Simulation summary

Task: estimate the PET-MAD-S 1.6 (machine-learned potential) result for face-centered cubic Ir (311) (6.9 Å thin film).
Answer: surface energy σ 2.92 J/m²

Task: estimate the DFT-HSE06 result for the Sn<sub>Al</sub> defect (site 3 of 4) in Al8 Hf3 Sc1 [P3m1] (substituted fraction x = 1/24).
Answer: density of states within about 0.4 eV of the Fermi energy 0.298 states/eV per atom

Task: estimate the DFT-HSE06 result for Ag3 Al1 (001) [C2/c] (4.7 Å thin film).
Answer: work function 4.37 eV

Q: What does DFT-HSE06 give for the (100) surface of Ta4W [I4/m] (3.6 Å film)?
A: The theoretical electronic band gap is 0.00 eV.

Q: What does DFT-r2SCAN give for Au1 Ba2 N1 [R3m]?
A: The m<sub>h</sub>* (harmonic average over directions) is 1.202 m_e.

Q: What does DFT-HSE06 give for the neutral Te<sub>Cd</sub> defect (site 1 of 3) in Cd3 Mg3 S2 Te4 [P1] (36-site supercell, all Δμ = 0 relative to the elemental phases) (remark: doubtful: it includes the strain energy of another functional's geometry)?
A: The E<sub>f</sub> is 2.66 eV.

Task: estimate the DFT-HSE06 result for the (11-20) surface of AlBAs2 [R3m] (9.2 Å film).
Answer: VBM depth below vacuum 5.47 eV

Task: estimate the HISS result for Ca1 Cs1 F2 H1 [P4/mmm].
Answer: theoretical electronic band gap 6.12 eV

Task: estimate the MS0 result for a neutral Br vacancy in RbLiAg2Br4 [I222] (32-atom cell, from the pure elements) (remark: doubtful: it includes the strain energy of another functional's geometry).
Answer: E<sub>f</sub> 3.22 eV

Q: What does r2SCAN+SOC give for Al substituting for Ge (next to 1 Ge, 2 Ir and 1 Rh) in Ca2IrRhGe4 [Amm2] (1 in 16)?
A: The substitutional energy is -0.48 eV.

Q: What does r2SCAN+rVV10 give for the neutral Cu<sub>i</sub> defect in Cl6 Mg1 Mn2 [C2/m] (36-atom supercell) (remark: not the ground state)?
A: The largest displacement of a host atom is 0.309 angstrom.

Task: estimate the DFT-r2SCAN result for Ba1 Ge2 Sn2 [I4/mmm].
Answer: unit-cell edge length a 5.005 angstrom and cell length c 11.43 angstrom